| formula | space group | case | functional | remark | result |
|---|---|---|---|---|---|
| monoclinic HfO2 | P21/c | S on O's site next to a vacancy of O, charge +1, spin 1/2, on the O site with 3 Hf at a mean 2.08 Å and the O site with 3 Hf at a mean 2.08 Å, about C1 symmetry, nucleus: Hf with 6 O at 2.03 to 2.28 Å and 1 S at 2.50 Å, 5.95 Å from the atom with the most spin | DD-PBE0 on HSE06 geometries | hardly checked against measurements for such a metal; the orbital term is left out, and may be large; the isotropic part lacks core polarization | isotropic hyperfine coupling constant of ¹⁷⁷Hf 45.6 MHz; ¹⁷⁷Hf anisotropic hyperfine parameter b (A∥ = a + 2b) 2.59 MHz |
| bare Rh(111) surface | - | ordered monolayer of the amine C12H27N (R-NH2 → RNH2*, R = dodecyl), 5.36 molecules per nm², 1 per cell | rev-vdW-DF2 | this kind of calculation missed its lab check; such changes were mostly too negative | work-function modification Δϕ due to the coating -3.38 eV |
| wet-etch reaction in which NH2O⁻(aq) breaks the Si-Si bond of silicon native oxide modeled as a SiH(OSiH3)(SiH3)-SiH3 cluster | - | 3 further explicit waters, etchant at 1 mol/L, associative path | ωB97M-V/C-PCM//B3LYP-D4 | this method missed its lab check; the change with temperature is unreliable | log10 of the reaction rate per bond in 1/s from the Eyring equation at 80 °C with 1 M etchant 5.6 |
| amorphous Ga-Zn mixed oxide with a molar Ga-to-Zn ratio of 1:1 | - | Zn atom (bonded to 4 O; 3.74 Å from the defect) at an O vacancy (charge 0; the missing O was bonded to 1 Ga and 3 Zn; nearest metals Zn at 1.5 Å, Zn at 1.6 Å, Zn at 1.9 Å, Ga at 1.9 Å and Zn at 3.7 Å) | r2SCAN meta-GGA | such values missed their lab check; a learned potential made the glass | ⁶⁷Zn quadrupole coupling constant (C_Q) 31.5 MHz; η (EFG) 0.39 |
| m-zirconium oxide | - | Mn substitutional on Zr (MnZr), charge -2, spin 5/2, about C1 symmetry, nucleus: Zr with 7 O at 1.97 to 2.33 Å, 3.85 Å from the atom with the most spin | DD-PBE0 on HSE06 geometries | hardly checked against measurements for such a metal; the isotropic part lacks core polarization | ⁹¹Zr anisotropic hyperfine coupling constant b (A∥ = a + 2b) -0.19 MHz |
| borosilicate glass with 4 B per 15 Si and one extra Ir atom | - | charge 0, mean over cells' lowest sites | r2SCAN meta-GGA | not checked against measurements; the glass is a bond-switching model | E_sol (ref. bulk Ir) 4.88 eV; E_sol vs. isolated Ir atom -2.22 eV |
| α-quartz SiO2(10-10) with 7.6 vicinal silanols per nm² | - | reaction O-H* + Si2Cl6 → O-Si(SiCl3)Cl2* + HCl (first ligand exchange; SiCl3 = trichlorosilyl), 1.31 nm² cell | transition-state theory on r²SCAN+rVV10 | this method missed its lab check on barriers | log10 k for the surface reaction of the adsorbed reactant (k in s⁻¹, 300 °C) 6.3; log10 k for the surface reaction of the adsorbed reactant (k in s⁻¹, 400 °C) 7.1 |
| N dangling-bond site backed by two Si with H added, close to the Si3N4/polar-GaN interfaces | - | 2.5 Å into the amorphous Si3N4 from interface 2, the N face, (000-1), of GaN against Si3N4 | r2SCAN meta-GGA | one site in one model; this method missed its lab check | N–H interatomic distance, q = 0 1.020 angstrom; N-H stretch harmonic vibrational frequency in the 0 charge state 3336 cm⁻¹; anharmonic N–H stretching frequency, charge state 0 3126 cm⁻¹; harmonic ν(N-D) at q = 0 2437 cm⁻¹; N-D local vibrational mode (LVM) frequency with anharmonic correction, charge state 0 2326 cm⁻¹ |
| RP-phase Sr5Ti4O13 co-doped with 2 La at the Sr site and 2 Sc at the Ti site per 2 f.u. | - | lowest arrangement found, stress-free, space group P-1, the ideal Ruddlesden-Popper cell's axes a ≤ b | DFT-LDA | not checked against measurements | lattice parameter along the a axis 3.869 angstrom; length of lattice vector b 3.876 angstrom; c-axis length 35.897 angstrom; formula unit volume V_fu 269.20 Å^3; average cation–anion–cation bond angle between linked octahedra 166.3 deg; maximum lattice angle deviation from 90° 0.2 deg |
| MoO2Cl2/graphite(0001) | - | coverage 0.77 per nm², intact | r²SCAN+rVV10 | - | surface deformation energy 0.00 eV; E(adsorbate in adsorbed geometry) − E(relaxed free adsorbate) 0.00 eV; adsorbate-surface interaction energy E_int at the adsorbed geometry -0.44 eV; nonlocal dispersion contribution to the adsorption energy -0.32 eV; ΔE_ZPE on adsorption 0.01 eV; largest harmonic wavenumber of the adsorbed species 1024 cm⁻¹ |
| ordered Hf0.5Zr0.5O2 | #7 | La-N pair (LaHf–NO), polar orthorhombic phase, Hf and Zr in alternate (001) planes, charge +1, spin 1/2, on the O site with 2 Hf and 2 Zr at a mean 2.19 Å, about C1 symmetry | HSE06 hybrid DFT | this charge is never the stable one | net unpaired spin on all hafnium atoms combined 0.00 electrons; net unpaired spin on all lanthanum atoms combined 0.00 electrons; net unpaired spin on all nitrogen atoms combined 0.67 electrons; net unpaired spin on all oxygen atoms combined 0.34 electrons; net unpaired spin on all zirconium atoms combined 0.00 electrons |
| an intermediate of the gas-phase silylation Pt(CH3)2(CO)2 + Si2H6 → Pt(SiH3)(CH3)(CO)2 + SiH3CH3 | - | singlet, whose only reacting bonds are the old Pt-C and the new Pt-Si | PBE0-D3(BJ)//ωB97X-D3(BJ) | not checked against measurements | relative enthalpy ΔH at 298 K (isolated reactants taken as zero) -15.9 kJ mol⁻¹ |